First-principles data

PET-OMat-S (machine-learned potential) predicts that TiTa3Co8 [P3m1] has a formation energy of -0.2 eV/atom. vdW-DF-C09 gives Sr2LaTaO6 [R-3] a formation energy of -3.4 eV/atom.